First-principles data

HSE06 ΔSCF on r²SCAN geometries run on diamond-cubic germanium, Pt at a substitutional site, at the measured lattice, charge 0, atom: Ge with 1 Pt at 2.38 Å and 3 Ge at 2.43 to 2.44 Å, 2.4 Å from the defect (remark: such values missed their lab check; the ground state's spin is unsure; one k-point can split like atoms by about 0.3 eV) finished: E_B(Ge 2p) − E_B(Ge 2p, perfect crystal) = -0.64 eV
HSE06 ΔSCF on r²SCAN geometries run on hexagonal germanium dioxide, complex of a P substitutional on Ge and the Ge vacancy, charge -1, atom: Ge with 5 O at 1.77 to 1.94 Å, 3.1 Å from the defect (remark: such values missed their lab check) finished: E_B(Ge 2p) − E_B(Ge 2p, perfect crystal) = -0.68 eV
HSE06 ΔSCF run on SiO2/Si0.75Ge0.25(001) stack with the Si0.75Ge0.25 coherently strained to silicon, Ge atom (bonded to 3 Si at 2.34 to 2.38 Å and 1 Ge at 2.42 Å; 2.4 Å from the defect's centre; 4.8 Å into the Si0.75Ge0.25 from the interface) at a Si vacancy (charge -1; spin moment 1 μB; 3.4 Å into the Si0.75Ge0.25 from the interface) in a stack (remark: atoms' shifts narrowly missed their lab check; one small model of the interface; the alloy is an ordered stand-in; the mean of any spin-split line; atoms move off their sites; a bond of the stack has broken; the defect has rebonded away from its first site) finished: Ge 2p XPS chemical shift relative to the average binding energy inside defect-free Si0.75Ge0.25 = -0.51 eV